Computed values

The reaction SiH2CH3* → SiH(CH3)* + H* (decomposition of an adsorbed fragment; the group's H moves to a surface Ge atom that is two bonds from its site, and its Si atom bonds to a surface Ge atom that is two bonds from its site) at the two atoms of one dimer (Ge-SiH2CH3 and Ge-H) on Ge(001)-(2×1), bare except at the reaction site (2.56 nm² cell) was studied in r²SCAN+rVV10, where its H–Ge distance for the bond formed in the reaction, in the product equals 1.55 Å and its Si–Ge distance for the bond formed in the reaction, in the product equals 2.47 Å.